Calculations on Sc3 Sn2 Zr1 [P-4m2] with vdW-DF-C09 yield a N(E) within ~0.4 eV of E_F of 0.873 states/eV per atom. Calculations on Lu substituting for Pd in δ-Pd2Al3 [P-3m1] (1 in 12) with optB88-vdW yield a N(E) within ~0.4 eV of E_F of 0.254 states/eV per atom. Calculations on Nb5 Pt1 Ru6 [Immm] with GGA-PBEsol yield a N(E) within ~0.4 eV of E_F of 0.761 states/eV per atom, a Hill-averaged shear modulus G_H of 83.58 GPa, a VRH Young's modulus of 226.6 GPa, a Hill-averaged Poisson ratio of 0.355, a polycrystalline longitudinal sound velocity of 5.703 km s⁻¹ and a speed of sound (shear waves, polycrystal) of 2.701 km s⁻¹. With HSE, we obtain for Co2 Zn1 Zr1 [P4/mmm] a N(E) within ~0.4 eV of E_F of 0.184 states/eV per atom. Calculations on O_i⁰ in SmC3O6H3 [R3m] (periodic cell with 26 atoms) with GGA-PBEsol yield a N(E) within ~0.4 eV of E_F of 0.425 states/eV per atom, a spin polarisation in the vicinity of the Fermi level of 98.53 %, a M_tot per cell of 10 Bohr magnetons and a largest single-site spin moment (m_max) of 4.984 Bohr magnetons. With GGA-PBEsol, we obtain for Au1 Ca1 Pb2 [P4/nmm] a N(E) within ~0.4 eV of E_F of 0.467 states/eV per atom. Calculations on Pd7Ag [Fm-3m] with GGA-PBEsol yield a N(E) within ~0.4 eV of E_F of 1.366 states/eV per atom. With AM05, we obtain for L12 MnNi3 a N(E) within ~0.4 eV of E_F of 1.169 states/eV per atom, a spin polarisation in the vicinity of the Fermi level of 18.28 % and a largest single-site spin moment (m_max) of 3.023 Bohr magnetons. Experiment gives it an ordered moment of 3.18 μB (for Mn, ordered alloy, average Mn moment). With r²SCAN, we obtain for Ca4 Ir4 La3 Y1 Zn4 [C2] a N(E) within ~0.4 eV of E_F of 0.611 states/eV per atom and a mixing energy relative to CaLaIrZn and CaYIrZn in the Amm2 structure of 0.900 meV atom⁻¹. Calculations on N_i⁰ in La1 Pd9 Y2 [P4/mmm] (periodic cell with 24 atoms) with HISS yield a N(E) within ~0.4 eV of E_F of 0.167 states/eV per atom. With HSE, we obtain for C15 HfCr2 a N(E) within ~0.4 eV of E_F of 0.460 states/eV per atom. With r²SCAN, we obtain for a neutral Nb vacancy (site 1 of 2) in Nb5MoSn2 [P-4m2] (32-atom cell) a N(E) within ~0.4 eV of E_F of 0.870 states/eV per atom. With HSEsol, we obtain for Ba3ZrRu2O9 [P63/mmc] (remark: doubtful: the cell's symmetry or starting geometry may have kept it from a lower structure) a N(E) within ~0.4 eV of E_F of 0.323 states/eV per atom. With GGA-PBEsol, we obtain for Ir_Cu⁰ in Al1 Cu1 Ir1 Mg1 [F-43m] (periodic cell with 32 atoms) a N(E) within ~0.4 eV of E_F of 0.374 states/eV per atom. With rVV10, we obtain for Sc substituting for Y in Y3MnAl3Si2 [P-62m] (1 in 9) (remark: not the ground state) a N(E) within ~0.4 eV of E_F of 0.492 states/eV per atom, a spin polarisation in the vicinity of the Fermi level of -42.64 %, a M_tot per cell of 5.074 Bohr magnetons and a largest single-site spin moment (m_max) of 1.982 Bohr magnetons. Calculations on Zr5Ge3 [P63/mcm] with vdW-DF2 yield a N(E) within ~0.4 eV of E_F of 0.568 states/eV per atom. Calculations on Ca5Ag2Al [Fmmm] with vdW-DF-cx yield a N(E) within ~0.4 eV of E_F of 0.686 states/eV per atom. Calculations on Co_Nb (4-fold site) in tetragonal Nb4N3 (Co doping level: 12.5%) with HSE yield a N(E) within ~0.4 eV of E_F of 0.292 states/eV per atom, a spin polarisation in the vicinity of the Fermi level of 6.70 %, a M_tot per cell of 2.015 Bohr magnetons and a largest single-site spin moment (m_max) of 2.064 Bohr magnetons. With N12, we obtain for Au7CdAg2 [C2/m] a N(E) within ~0.4 eV of E_F of 0.262 states/eV per atom and a mixing energy relative to Au7Ag3 and Au7Cd3 in the C2/m structure of -7.387 meV atom⁻¹. With GGA-PBEsol, we obtain for Va_Ti⁰ (3-fold site) in C1 N4 Ti8 [R-3m] (periodic cell with 26 atoms) a N(E) within ~0.4 eV of E_F of 0.503 states/eV per atom. Calculations on Va_Ir⁰ in Al1 Ir1 La1 [Pnma] (periodic cell with 24 atoms) with rMS-RPBEl yield a N(E) within ~0.4 eV of E_F of 0.608 states/eV per atom. With r²SCAN, we obtain for Sb substituting for Sn in Cu7Sn [Fm-3m] (1 in 4) a N(E) within ~0.4 eV of E_F of 0.292 states/eV per atom. With HSE, we obtain for a B atom occupying a Cu lattice site (site 1 of 2) in famatinite-type Cu₃AsSe₄ (sublattice concentration 1/12) a N(E) within ~0.4 eV of E_F of 0.240 states/eV per atom. Calculations on Ba3 La3 Mg1 Se8 [R-3m] with HSE03 yield a N(E) within ~0.4 eV of E_F of 0.230 states/eV per atom.